First-principles data

At the r2SCAN level, Mg$_2$Pd$_8$Al (C2/m) shows an ε$_2$^inter(0.5 eV) of 64, an ε$_2$^inter(0.75 eV) of 47, an ε$_2$^inter(1 eV) of 40, an ε$_2$^inter(1.25 eV) of 30, an ε$_2$^inter(1.5 eV) of 25 and an ε$_2$^inter(2 eV) of 18.

At the r2SCAN level, NiRu2Al3 (Cmmm) shows an ε$_2$^inter(0.5 eV) of 30, an ε$_2$^inter(0.75 eV) of 24, an ε$_2$^inter(1 eV) of 19, an ε$_2$^inter(1.25 eV) of 16, an ε$_2$^inter(1.5 eV) of 18 and an ε$_2$^inter(2 eV) of 14.

At the r2SCAN level, SrInSn (P$\bar{6}$m2) shows an ε$_2$^inter(0.5 eV) of 2.3, an ε$_2$^inter(0.75 eV) of 26, an ε$_2$^inter(1 eV) of 15, an ε$_2$^inter(1.25 eV) of 12, an ε$_2$^inter(1.5 eV) of 11 and an ε$_2$^inter(2 eV) of 19.

At the r2SCAN level, Ti$_3$CrIr$_2$ (Cmmm) shows an ε$_2$^inter(3 eV) of 19 and an ε$_2$^inter(5 eV) of 14.